Within DFT-HSE06, antimony-site germanium (site 5 of 7) in Al3In4Sb7 (Cm, monoclinic) (site fraction 1/21) (remark: doubtful: it includes the strain energy of another functional's geometry) is found to have a ΔE_sub of 1.04 eV.

Zn substituting for In in InGa3N4 (R3m) (1 in 4) was studied in PET-OMat-S (machine-learned potential), where its ΔE_sub equals 0.31 eV.

Within HSE06+D3(BJ), sulfur-site phosphorus (next to 2 Sn and 1 Ti) in S8Sn2TiZr (P2/m, monoclinic) (site fraction 1/16) (remark: doubtful: it includes the strain energy of another functional's geometry) is found to have a ΔE_sub of 2.64 eV.

Within r²SCAN-L, phosphorus-site antimony (site 5 of 6) in AsNb3P3Ta (Cm, monoclinic) (site fraction 1/12) (remark: doubtful: it includes the strain energy of another functional's geometry) is found to have a ΔE_sub of 2.49 eV.

Within DFT (LDA), arsenic-site bismuth in AsCaPPd2 (I4mm, tetragonal) (site fraction 1/9) (remark: doubtful: it includes the strain energy of another functional's geometry) is found to have a ΔE_sub of 1.13 eV.

Within DFT-PBEsol, selenium-site phosphorus (site 1 of 2) in Pb8S5Se3 (P2/m, monoclinic) (site fraction 1/6) (remark: doubtful) is found to have a ΔE_sub of 1.66 eV.

Within DFT-r2SCAN, Ge substituting for Al (7-fold site) in Mg3Ag2Al7 (R-3m) (1 in 28) (remark: doubtful: the cells may differ in a second way, such as a distortion that only some of them made, so their differences needn't come from the stated change) is found to have a ΔE_sub of 0.16 eV.

Within DFT-r2SCAN, Ta substituting for Sc (15-fold site) in Sc2Ni12P7 (P-6) (1 in 4) is found to have a ΔE_sub of 2.26 eV.